DFT results

r²SCAN gives tetragonal OsGa3 (space group #136) (+2.4% equibiaxial strain in (001)) (remark: without LO-TO splitting) a top optical phonon of 279 cm⁻¹.
GGA-PBEsol predicts that rhombohedral Ga3AlAs3Bi (space group #160) has a density of states within about 0.2 eV of the Fermi level of 0.065 states/eV per atom, a shear modulus (Hill average) of 30.78 GPa, a Young's modulus (Hill average) of 78.86 GPa, an elastic constant C11 of 105.6 GPa, an elastic constant C12 of 40.54 GPa and an elastic constant C13 of 33.64 GPa.
GGA-PBEsol predicts that rhombohedral Cd4SSe2Te (space group #160) (remark: without LO-TO splitting) has a top optical phonon of 267 cm⁻¹.
r²SCAN predicts that tetragonal CdHgZn2Se4 (space group #111) ([110], [001] shear strain component = +1.5%) has an energy relative to the unstrained cell of 0.514 meV/atom and a shear stress of 0.426 GPa.